First-principles data

At the r2SCAN+rVV10 level, the reaction Si-O + NH3 → Si-NH2 + H-O of one molecule with one Si-O bond in a-SiOₓ (x = 1.5, Si44O66 model) (at one 1.61 Å bond picked as typical, with the attacked Si bonded to 4 O, and the leaving O to 2 Si at an angle of 165° to the bond, at the transition state) (remark: the glass is a bond-switching model) shows a net atomic charge on the attacked Si (Bader) of 3.23 e, an AIM charge on the departing oxygen atom of -1.54 e, an atoms-in-molecules (AIM) net charge of the molecule's nitrogen of -1.52 e and a partial charge (Bader) on the transferred H of 0.55 e. According to CCSD(T)//ωB97X-D3(BJ), the gas-phase ligand-exchange reaction SiBr4 + AlI3 → SiBr3I + AlBrI2 (remark: not checked against measurements) has a 298 K reaction enthalpy of 1.4 kJ/mol. At the G0W0@ωB97X-D3(BJ)//ωB97X-D3(BJ) level, gaseous SnCl4(NH3) (name: amminetetrachlorotin) (remark: not checked against measurements) shows an ionization energy of occupied level 2, counted from the highest, degenerate levels grouped of 11.8 eV, an ionization energy of occupied level 3, counted from the highest, degenerate levels grouped of 12.0 eV, an ionization energy of occupied level 4, counted from the highest, degenerate levels grouped of 12.2 eV, an ionization energy of occupied level 5, counted from the highest, degenerate levels grouped of 13.8 eV, an ionization energy of occupied level 6, counted from the highest, degenerate levels grouped of 14.6 eV and an ionization energy of occupied level 7, counted from the highest, degenerate levels grouped of 17.4 eV. According to transition-state theory with Eckart tunneling on PW6B95-D3(BJ)//ωB97X-D3(BJ), the gas-phase ligand exchange MoH2Cp2 + TiCl4 → MoHCp2Cl + TiHCl3 (remark: not checked against measurements) has a log₁₀ of the second-order rate constant (cm³ molecule⁻¹ s⁻¹) in the infinite-pressure limit at 100 °C of -25.3, a log₁₀ of the second-order rate constant (cm³ molecule⁻¹ s⁻¹) in the infinite-pressure limit at 200 °C of -23.2, a log₁₀ of the second-order rate constant (cm³ molecule⁻¹ s⁻¹) in the infinite-pressure limit at 300 °C of -21.8 and a log₁₀ of the second-order rate constant (cm³ molecule⁻¹ s⁻¹) in the infinite-pressure limit at 400 °C of -20.9. At the B2GP-PLYP-D3(BJ)//ωB97X-D3(BJ) level, dissociative electron attachment to gas-phase TaCl4(NiPr2) producing TaCl4⁻ and NiPr2 (remark: not checked against measurements; a ground state's spin is unsure) shows a thermochemical threshold at 0 K of 1.83 eV. At the DD-RSH-CAM level, Pt at the Zn position in ZnSe shows a most positive thermodynamically stable charge state of 1 e and a lowest stable charge state of -2 e. According to HISS, a Ga dangling bond (backed by two As and one O) with Si in place of the Ga near the interface of Al2O3 on Ga-terminated GaAs(001) (0.5 Å into the GaAs from interface 2, the lower cation-terminated (001) face of GaAs against Al2O3) (remark: one site in one model; a hybrid's energy for a metal is a doubtful reference; not checked against measurements) has a passivation reaction energy (negative if exothermic) exchanging atoms with Si and α-Ga (Fermi level at mid-gap of GaAs) of 0.36 eV. At the r2SCAN+rVV10 level, (001)-oriented polar orthorhombic Hf0.5Zr0.5O2 (space group Pca2_1) between short-circuited oxygen-terminated RuO2(100) electrodes (8 cation planes thick, ordered alloy, rutile RuO2 strained to fit the film, abrupt single-domain model, polarization counted from cubic fluorite, with 1/2 O removed for each outermost cation at its top interface, polarized away from the top interface, planes counted from the interface that the polarization points away from) (remark: not checked against measurements) shows an average Bader charge of the cations in cation plane 1 of 2.61 e, an average Bader charge of the cations in cation plane 2 of 2.66 e, an average Bader charge of the cations in cation plane 3 of 2.67 e, an average Bader charge of the cations in cation plane 4 of 2.67 e, an average Bader charge of the cations in cation plane 5 of 2.67 e and an average Bader charge of the cations in cation plane 6 of 2.67 e. According to CCSD(T)//ωB97X-D3(BJ), gaseous WCl4(OH) (name: tetrachloro(hydroxo)tungsten) (remark: not checked against measurements) has an IP_vert of 8.61 eV, an AIE of 8.36 eV, an EA_vert of 2.89 eV, an adiabatic electron affinity (AEA) of 3.21 eV and a VDE of the anion of 3.45 eV. According to DD-r2SCAN, C on Ge's site next to N on Ge's site in diamond-cubic Ge (space group Fd-3m) (in its lowest form at each charge) has an Ω_rel for q = -2 with E_F at the valence-band maximum of -12.8 Å³, a relaxation volume at charge -2, Fermi level at the bottom of the conduction band of -28.4 Å³, a biaxial strain coefficient of the defect formation energy ((001) plane, tensile positive), lowest value over all orientations, charge state -2, Fermi energy at the valence-band edge of 4 meV/%, a maximum dE_f/dε over defect orientations for biaxial tensile strain in the (001) plane, q = -2, E_F at the VBM of 191 meV/%, a lowest slope of formation energy vs. tensile strain among defect orientations, uniaxial stress along [110], charge -2, Fermi level at the valence band maximum of -47 meV/% and a max ∂E_form/∂ε for [110] uniaxial stress, tension positive, maximum taken over orientations, charge state q = -2, ε_F = VBM of 170 meV/%. At the r2SCAN+rVV10 on rev-vdW-DF2 geometries level, an ordered monolayer of the carboxylic acid C12H24O3 (R-COOH → RCOO* + ½ H2, R = 11-hydroxyundecyl) on bare Pt(111) substrate (5 molecules per nm², 1 per cell) (remark: this kind of calculation missed its lab check; such changes were mostly too negative) shows a ΔWF upon coating of -2.94 eV. At the r2SCAN+rVV10 level, the band of the bend of OH bonded to two Hf (the 3rd highest in wavenumber of 5 such; one mode per cell) at the reacting site before the step O-HfCl3* + H2O → O-HfCl2(OH)* + HCl (earlier: HfCl4 binds at O-H and loses Cl as HCl) on OH-terminated amorphous HfO2 (6.7 OH nm⁻²) (1.2 nm² cell) (remark: not checked against measurements; one small patch, and a learned potential made the glass) shows an I_IR per cell (E ⊥ surface) of 49 km/mol. According to DD-PBE0 on HSE06 geometries, Mg at the Si position in beta-SiC (3C polytype, charge +1, spin 3/2, about Td symmetry, nucleus: C with 4 Si at 1.88 to 1.89 Å, 2.92 Å from the atom with the most spin, mean of 12 alike) has an isotropic ¹³C hyperfine coupling constant of 2.92 MHz, an anisotropic ¹³C HFC A_aniso (A∥ = A_iso + 2A_aniso) of 2.01 MHz and a spin density integrated over the atom's Voronoi cell of 0.053 electrons. At the r²SCAN level, an O atom (bonded to 2 In, 1 Ga and 1 Zn; 3.12 Å from the defect) at an O vacancy holding one H (charge +1; as H on metal; the missing O was bonded to 2 Ga and 1 Zn; nearest metals Ga at 1.7 Å, Zn at 2.2 Å, Ga at 2.9 Å, Ga at 3.0 Å and Zn at 3.3 Å) in amorphous In-Ga-Zn oxide (In:Ga:Zn = 1:2:1) (remark: not checked against measurements; a learned potential made the glass; includes a lasting rearrangement of the glass; without the cell's charged background, about 0.2 eV higher per unit of positive charge; with the core hole its sign may differ) shows an initial-state O 1s binding energy relative to the average for oxygen in the defect-free film of -0.66 eV and an initial-state contribution to the O 1s binding energy shift, referenced to the same atom with no defect present of -0.60 eV. At the r2SCAN+rVV10 level, the band of the Si-H stretch of SiH bonded to three Si (the higher in wavenumber of 2 such; one mode per cell) at the reacting site after the step Si-H* + Hf(MeCp)2Me(OMe) → Si-Hf(MeCp)2(OMe)* + CH4 on Si(100)-(2×1) with the dangling bond of each dimer atom saturated by H (1.2 nm² cell) (remark: the product may have lower forms) shows a harmonic normal-mode frequency of 2200 cm⁻¹, a band position with Morse anharmonic correction of 2122 cm⁻¹ and a harmonic wavenumber ν̃ of the deuterated analogue (D instead of H) of 1582 cm⁻¹. At the DD-PBE0 on HSE06 geometries level, a vacancy–vacancy defect pair (V_O–V_O) in ZrSiO4 (space group I41/amd, tetragonal) (charge -3, spin 1/2, about C1 symmetry, nucleus: Zr with 6 O at 2.20 to 2.68 Å and 1 Zr at 3.09 Å, with the most spin) (remark: not checked against measurements) shows an e²qQ/h (⁹¹Zr) of 24.6 MHz.